{"compound": "alpha-PdCl2(110)", "system": "top Pd atom (originally bonded to 4 Cl) carrying 1 en (en = ethylenediamine), 1.55 nm² cell", "method": "r2SCAN+rVV10", "Bader net atomic charge (NAC) of Pd [e]": 0.73, "sum of the Bader charges of the ligands [e]": 0.49, "Δz of the Pd atom (positive outward) [angstrom]": 1.41, "bond length from the Pd atom to its nearest bonded surface atom [angstrom]": 2.31, "N_b(Pd–surface), remaining": 2}